DFT results

We ran r2SCAN+rVV10 on a bilayer of GaSe-type In2SSe (Se-In-In-S from the bottom) on InSe with its upper layer shifted 7/12 of the cell's long diagonal from AbbA AccA stacking (sites lettered from the bottom, anions in capitals, strained to a common lattice, AbbA BaaB is at 1/3) (remark: not checked against measurements) and found that its energy relative to AbbA BaaB stacking is 11.83 meV per unit cell, its vertical distance between the nearest atomic planes of adjacent layers is 3.204 angstrom and its electrostatic potential offset between vacuum plateaus (top minus bottom) is -174.5 mV.
When an antiparallel bilayer of GaS in AbbA AccA stacking (site letters run upward through the stack, cations lowercase and anions uppercase) is calculated with optB86b-vdW (remark: not checked against measurements; sensitive to the choice of valence shells), the energy relative to AbbA BaaB stacking is 63.59 meV per unit cell and the vertical distance between the nearest atomic planes of adjacent layers is 3.717 angstrom.
We ran r2SCAN+rVV10 on an antiparallel bilayer of InSe with its upper layer shifted 5/6 of the cell's long diagonal from AbbA AccA stacking (sites lettered from the bottom, anions in capitals, AbbA BaaB is at 1/3) (remark: not checked against measurements) and found that its energy relative to AbbA BaaB stacking is 55.01 meV per unit cell and its vertical distance between the nearest atomic planes of adjacent layers is 3.565 angstrom.